## free-standing Hf0.5Zr0.5O2 slab (parent phase: polar orthorhombic Pca21, orientation: (100), cation layers: 6), polar axis c, Hf and Zr in alternate planes, 1×2 cell, bare, doped with 2 Lu for Hf and 1 O vacancy per 51 Å² cell, dopants in the outermost cation layer at the face with the lower vacuum level before doping
r2SCAN on r2SCAN+rVV10 geometries results
remark: not checked against measurements; the doped film is only metastable
Lu incorporation energy from bixbyite Lu2O3 with monoclinic HfO2 formed: 0.248 eV per Lu
change in the vacuum-level step ΔE_vac due to doping (high-E_vac minus low-E_vac surface, labeled before doping): 0.68 eV

## a free-standing (0001) film of 6 cation layers cut from hexagonal (P-3m1) La2O3, indexed on a 3.9 × 3.9 × 6.1 Å cell, 2×2 cell, bare, doped with 1 Lu for La per 53 Å² cell, dopants in the middle layers
LDA on r2SCAN+rVV10 geometries results
remark: not checked against measurements
solution energy (taking up bixbyite Lu2O3 and giving off hexagonal La2O3): 0.734 eV per Lu
size of the change in the vacuum-level discontinuity caused by doping: 0.22 eV